Calculated properties

Rb3Tl2Br9 (space group P-3m1, #164); r2SCAN+rVV10; mean energy of the filled bromine 4p states measured from the valence band edge -1.17 eV
KTlBr4 (space group Pnna); r2SCAN+rVV10; mean energy of the filled bromine 4p states measured from the valence band edge -1.03 eV
RbLu5Te8 (space group C2/m, #12); r2SCAN+rVV10; mean energy of the filled tellurium 5s states measured from the valence band edge -10.59 eV; Te 5p electron count per atom (filled states) 4.6; mean energy of the filled tellurium 5p states measured from the valence band edge -2.13 eV
SbSeS5 (space group P1, #1); r2SCAN+rVV10; mean energy of the filled sulfur 3p states measured from the valence band edge -3.12 eV
Cs3SbBr7 (space group P4/mbm, #127); r2SCAN+rVV10; mean energy of the filled bromine 4p states measured from the valence band edge -1.99 eV
GaTeBr (space group Cmc21, #36); r2SCAN+rVV10; mean energy of the filled tellurium 5p states measured from the valence band edge -2.09 eV; Br 4p electron count per atom (filled states) 5.3; mean energy of the filled bromine 4p states measured from the valence band edge -1.90 eV
KSrInBr6 (space group P-31c, #163); r2SCAN+rVV10; mean energy of the filled bromine 4p states measured from the valence band edge -0.99 eV
Cs2NaTlBi2 (space group Ibam); r2SCAN+rVV10; mean energy of the filled bismuth 6s states measured from the valence band edge -10.14 eV; Bi 6p electron count per atom (filled states) 4.1; mean energy of the filled bismuth 6p states measured from the valence band edge -1.25 eV
CsPu2Cl11 (space group Ibam, #72); r2SCAN+U; mean energy of the filled chlorine 3p states measured from the valence band edge -1.26 eV
Bi2SeCl2 (space group C2/m, #12); r2SCAN+rVV10; mean energy of the filled chlorine 3p states measured from the valence band edge -3.43 eV
K2InCrBr6 (space group P21/c, #14); r2SCAN+U+rVV10; mean energy of the filled chromium 3d states measured from the valence band edge -3.10 eV; Br 4p electron count per atom (filled states) 5.5; mean energy of the filled bromine 4p states measured from the valence band edge -2.87 eV
chalcopyrite CdGeAs2 (space group I-42d, #122); r2SCAN+rVV10; mean energy of the filled arsenic 4s states measured from the valence band edge -10.96 eV; As 4p electron count per atom (filled states) 3.9; mean energy of the filled arsenic 4p states measured from the valence band edge -2.86 eV